splitting of CHNH* into co-products CH* and NH* on the (111) face of platinum
functional: harmonic transition-state theory on r2SCAN+rVV10//rev-vdW-DF2
remark: the same calculation in rev-vdW-DF2 missed its lab check on barriers
200 °C forward rate constant, log10(k/s⁻¹): -3.9
300 °C forward rate constant, log10(k/s⁻¹): -1.0
400 °C forward rate constant, log10(k/s⁻¹): 1.1
log10 of the reverse rate constant in s⁻¹ at 300 °C, per site at unit coverages: -5.7

C–H bond cleavage in EtCpH* to give (EtCp)* and H* over Rh(211), EtCpH: 1-ethylcyclopentadiene
functional: harmonic transition-state theory on optB88-vdW//rev-vdW-DF2
remark: the same calculation in rev-vdW-DF2 missed its lab check on barriers
200 °C forward rate constant, log10(k/s⁻¹): 7.3
300 °C forward rate constant, log10(k/s⁻¹): 8.4
400 °C forward rate constant, log10(k/s⁻¹): 9.1
log10 of the reverse rate constant in s⁻¹ at 300 °C, per site at unit coverages: 5.0
log10 of the reactive sticking coefficient at 300 °C: 0.0